Crystal; System; Theory; Remark; Result
otherwise clean adatom-terminated Si(111)(2×2); reaction Cl* + H* → HCl(g) (recombinative desorption) at an adatom and the nearest rest atom (Si-Cl and Si-H), surface cell area 1.54 nm²; rev-vdW-DF2//r²SCAN+rVV10; "r2SCAN+rVV10 missed its lab check on barriers; no saddle was found"; forward reaction barrier, Ea,fwd 2.42 eV
amorphous Si2N2O with 1.7 NH2, 3.4 OH and 3.4 NH per nm²; reaction O-H* + PH2(tBu) → O-PH(tBu)* + H2 (PH2(tBu) = (tert-butyl)phosphine), 1.18 nm² cell; optB88-vdW//r²SCAN+rVV10; "r2SCAN+rVV10 missed its lab check on barriers; its edge-sharing tetrahedra may be unusually reactive; one patch of a glass that a learned potential made; the slab has a lower form"; "Ea from the adsorbed state 2.45 eV; ETS relative to the separated reactants 1.81 eV"
a-SiO2 with an OH site density of 4.1 sites/nm²; reaction O-H* + RuO4 → O-RuO3(OH)*, 1.45 nm² surface unit cell; rev-vdW-DF2//r²SCAN+rVV10; "r2SCAN+rVV10 missed its lab check on barriers; one patch of a glass that a learned potential made; the slab has a lower form"; "Ea from the adsorbed state 1.20 eV; ETS relative to the separated reactants 0.71 eV"
NH2/NH-terminated amorphous Si3N4 (4.3 NH2/nm², 4.3 NH/nm²); reaction N-H* + ZrCp(NMe2)3 → N-Zr(NMe2)3* + CpH (ZrCp(NMe2)3 = (cyclopentadienyl)tris(dimethylamido)zirconium), 1.16 nm² surface unit cell; optB88-vdW//r²SCAN+rVV10; "r2SCAN+rVV10 missed its lab check on barriers; its edge-sharing tetrahedra may be unusually reactive; one patch of a glass that a learned potential made; the slab has a lower form"; "Ea from the adsorbed state 1.45 eV; ETS relative to the separated reactants 0.15 eV"